tetragonal ZrSiO$_{4}$ in I4$_{1}$/amd, No. 141, interstitial manganese atom
functional: HSE
remark: a lower state may be missing; a charge may not be stable; the carriers may be the host's own; this method missed its lab check
lowest stable charge: -3 e

rhombohedral Bi$_{2}$Te$_{3}$, interstitial iron atom
functional: r2SCAN+rVV10 with HSE06 band edges
remark: a lower state may be missing; a further charge may be stable; this method missed its lab check
lowest stable charge: 0.00 e